Calculated properties

r2SCAN gives CaCrRhP2 in I-4m2 an electrons per atom (filled shells, Cr 3d) of 5.2, a band centre from the Fermi level (filled shells, Cr 3d) of -2.28 eV, an electrons per atom (filled shells, Rh 4d) of 8.4, a band centre from the Fermi level (filled shells, Rh 4d) of -3.37 eV, an electrons per atom (filled shells, P 3p) of 3.8 and a band centre from the Fermi level (filled shells, P 3p) of -4.79 eV.
r2SCAN shifted to the HSE06 gap predicts that Ca2H2Te in No. 139 has a calculated onset above band gap of 0.83 eV, an onset of direct absorption at 10 per μm of 3.28 eV, a direct absorption at 589 nm of 0.00 per μm and an efficiency of an ideal solar cell 0.5 μm thick by direct absorption of 6.0 %.